First-principles data

When Cl(Se) in a sheet of PtSe2 (platinum diselenide) (12.5% Cl substitution) is calculated with r²SCAN, the thickness between the outermost atoms is 2.666 angstrom, the average bond length at the dopant site (3 nearest neighbors) is 2.580 angstrom and the relative change in area per atom is -0.560 %.

When Pb(In) in a sheet of InSbSe3 (25% Pb substitution) is calculated with r²SCAN, the thickness between the outermost atoms is 6.614 angstrom, the average bond length at the dopant site (6 nearest neighbors) is 2.948 angstrom and the relative change in area per atom is 1.867 %.

We ran r²SCAN on neutral Se(Sn) (next to 5 S and 1 Se) in a sheet of Sn3S4Se2 (simulation box of 27 atoms) and found that its thickness between the outermost atoms is 3.245 angstrom, its mean outward relaxation of the nearest neighbours around the defect is -0.025 angstrom and its maximum host-atom displacement Δr_max is 0.031 angstrom.

When neutral V(O) (next to 3 Pt) in a sheet of SnPt2O6 (simulation box of 27 atoms) is calculated with r²SCAN, the thickness between the outermost atoms is 2.034 angstrom, the mean outward relaxation of the nearest neighbours around the defect is -0.058 angstrom and the maximum host-atom displacement Δr_max is 0.086 angstrom.

When neutral V(Te) (next to 3 Sn) in a sheet of SnZnTe2 (simulation box of 36 atoms) is calculated with r²SCAN, the thickness between the outermost atoms is 5.489 angstrom, the mean outward relaxation of the nearest neighbours around the defect is -0.267 angstrom and the maximum host-atom displacement Δr_max is 0.337 angstrom.

When a neutral Ge-on-Te antisite in a sheet of GeRhTe3 (30-atom cell) is calculated with r²SCAN, the thickness between the outermost atoms is 3.334 angstrom, the mean outward relaxation of the nearest neighbours around the defect is -0.033 angstrom and the maximum host-atom displacement Δr_max is 0.411 angstrom.

We ran r²SCAN on neutral V(F) (site 6 of 6) in a sheet of MnTa2F12 (simulation box of 30 atoms) and found that its thickness between the outermost atoms is 7.741 angstrom, its mean outward relaxation of the nearest neighbours around the defect is 0.009 angstrom and its maximum host-atom displacement Δr_max is 1.671 angstrom.

We ran r²SCAN on neutral Zr(Ti) in a sheet of ZrTi3Se8 (simulation box of 36 atoms) and found that its thickness between the outermost atoms is 3.162 angstrom, its mean outward relaxation of the nearest neighbours around the defect is 0.102 angstrom and its maximum host-atom displacement Δr_max is 0.106 angstrom.

We ran r²SCAN on Ge(Ga) (next to 1 In and 3 S) in a sheet of In2Ga2S3Se (25% Ge substitution) and found that its thickness between the outermost atoms is 4.995 angstrom, its average bond length at the dopant site (4 nearest neighbors) is 2.506 angstrom and its relative change in area per atom is 2.060 %.

We ran r²SCAN on neutral V(Ti) in a sheet of ZrTi2Se6 (simulation box of 27 atoms) and found that its thickness between the outermost atoms is 3.228 angstrom, its mean outward relaxation of the nearest neighbours around the defect is -0.223 angstrom and its maximum host-atom displacement Δr_max is 1.883 angstrom.

When a neutral Ti vacancy in a sheet of Ti2ZrMoSe8 (24-atom cell) is calculated with r²SCAN, the thickness between the outermost atoms is 3.225 angstrom, the mean outward relaxation of the nearest neighbours around the defect is 0.108 angstrom and the maximum host-atom displacement Δr_max is 0.308 angstrom.

When neutral V(As) in a sheet of Te2As2Se (simulation box of 60 atoms) is calculated with r²SCAN (remark: doubtful: the cells may differ in a second way, such as a distortion that only some of them made, so their differences needn't come from the stated change), the thickness between the outermost atoms is 7.064 angstrom, the mean outward relaxation of the nearest neighbours around the defect is 0.171 angstrom and the maximum host-atom displacement Δr_max is 0.468 angstrom.

When a neutral I vacancy (next to 3 Ge) in a sheet of SrGe2I6 (27-atom cell) is calculated with PBEsol, the thickness between the outermost atoms is 3.709 angstrom, the mean outward relaxation of the nearest neighbours around the defect is -0.141 angstrom and the maximum host-atom displacement Δr_max is 0.288 angstrom.

When Br(I) (2-fold site) in a sheet of ScOI (scandium oxyiodide) (12.5% Br substitution) is calculated with HSE06, the thickness between the outermost atoms is 6.458 angstrom, the average bond length at the dopant site (2 nearest neighbors) is 2.687 angstrom and the relative change in area per atom is -0.529 %.

We ran r²SCAN on a neutral In vacancy (6-fold site) in a sheet of In3Se4 (28-atom cell) and found that its thickness between the outermost atoms is 9.700 angstrom, its mean outward relaxation of the nearest neighbours around the defect is 0.021 angstrom and its maximum host-atom displacement Δr_max is 0.317 angstrom.

When neutral V(Ge) in a sheet of GeTe (germanium telluride) (simulation box of 32 atoms) is calculated with r²SCAN, the thickness between the outermost atoms is 1.565 angstrom, the mean outward relaxation of the nearest neighbours around the defect is -0.015 angstrom and the maximum host-atom displacement Δr_max is 0.051 angstrom.

When neutral C(N) in a sheet of CuC4N2H4Cl2 (simulation box of 26 atoms) is calculated with r²SCAN, the thickness between the outermost atoms is 3.997 angstrom, the mean outward relaxation of the nearest neighbours around the defect is 0.014 angstrom and the maximum host-atom displacement Δr_max is 0.355 angstrom.

We ran HSE06+D3 on an atomically thin sheet of β-arsenic telluride (3 layers thick) (remark: doubtful: two programs disagree under rVV10) and found that its thickness between the outermost atoms is 26.55 angstrom and its mean spacing of neighbouring layers is 9.865 angstrom.

We ran r²SCAN on I substituting for Se (next to 1 Nb and 2 Zr) in a sheet of Zr2NbSe6 (1 in 18) and found that its thickness between the outermost atoms is 3.613 angstrom and its average bond length at the dopant site (3 nearest neighbors) is 3.004 angstrom.

When neutral Pt(S) (site 1 of 4) in a sheet of SnPt3S8 (simulation box of 36 atoms) is calculated with HSE06, the thickness between the outermost atoms is 2.908 angstrom, the mean outward relaxation of the nearest neighbours around the defect is 0.015 angstrom and the maximum host-atom displacement Δr_max is 0.038 angstrom.

We ran r²SCAN on neutral V(Cu) in a sheet of Cu2MoCl6 (simulation box of 36 atoms) and found that its thickness between the outermost atoms is 2.995 angstrom, its mean outward relaxation of the nearest neighbours around the defect is 0.027 angstrom and its maximum host-atom displacement Δr_max is 0.162 angstrom.

When neutral V(Bi) (5-fold site) in a sheet of Bi2Te3 (bismuth telluride) (simulation box of 30 atoms) is calculated with r²SCAN, the thickness between the outermost atoms is 6.552 angstrom, the mean outward relaxation of the nearest neighbours around the defect is -0.451 angstrom and the maximum host-atom displacement Δr_max is 2.371 angstrom.

When As(Se) in a sheet of BeSe (beryllium selenide) (5.56% As substitution) is calculated with r²SCAN, the thickness between the outermost atoms is 3.200 angstrom, the average bond length at the dopant site (4 nearest neighbors) is 2.254 angstrom and the relative change in area per atom is -0.613 %.

When a neutral Se vacancy (site 1 of 5) in a sheet of TiSn4Se10 (30-atom cell) is calculated with r²SCAN, the thickness between the outermost atoms is 3.599 angstrom, the mean outward relaxation of the nearest neighbours around the defect is 0.190 angstrom and the maximum host-atom displacement Δr_max is 0.587 angstrom.

When an atomically thin sheet of monoclinic Sb3Se4 (space group C2/m) (2 layers thick) is calculated with r²SCAN+D3(BJ), the thickness between the outermost atoms is 22.75 angstrom and the mean spacing of neighbouring layers is 12.76 angstrom.

We ran r²SCAN on I(Se) in a sheet of VSe2 (vanadium diselenide) (7.14% I substitution) and found that its thickness between the outermost atoms is 3.532 angstrom, its average bond length at the dopant site (3 nearest neighbors) is 2.803 angstrom and its relative change in area per atom is 3.032 %.

When neutral Se(In) (site 7 of 8) in a sheet of In8Te2Se3S3 (simulation box of 32 atoms) is calculated with r²SCAN (remark: doubtful: the cell, or its vacuum, may be too small for this result), the thickness between the outermost atoms is 5.980 angstrom, the mean outward relaxation of the nearest neighbours around the defect is 0.281 angstrom and the maximum host-atom displacement Δr_max is 0.686 angstrom.

We ran r²SCAN on neutral V(Si) (site 2 of 3) in a sheet of SiAs (silicon arsenide) (simulation box of 36 atoms) and found that its thickness between the outermost atoms is 4.753 angstrom, its mean outward relaxation of the nearest neighbours around the defect is -0.629 angstrom and its maximum host-atom displacement Δr_max is 1.935 angstrom.

We ran r²SCAN on neutral V(Zn) (site 2 of 2) in a sheet of Zn2In2S5 (simulation box of 36 atoms) and found that its thickness between the outermost atoms is 12.45 angstrom, its mean outward relaxation of the nearest neighbours around the defect is -0.077 angstrom and its maximum host-atom displacement Δr_max is 0.336 angstrom.

When neutral V(S) (site 1 of 2) in a sheet of ZrS2Br2 (simulation box of 30 atoms) is calculated with HSE06, the thickness between the outermost atoms is 3.973 angstrom and the maximum host-atom displacement Δr_max is 1.038 angstrom.

When neutral V(Rh) in a sheet of RhTeCl (simulation box of 36 atoms) is calculated with r²SCAN, the thickness between the outermost atoms is 2.936 angstrom, the mean outward relaxation of the nearest neighbours around the defect is -0.002 angstrom and the maximum host-atom displacement Δr_max is 0.534 angstrom.

When Sc(W) in a sheet of WSe2 (tungsten diselenide) (8.33% Sc substitution) is calculated with r²SCAN, the thickness between the outermost atoms is 3.319 angstrom, the average bond length at the dopant site (6 nearest neighbors) is 2.650 angstrom and the relative change in area per atom is 2.693 %.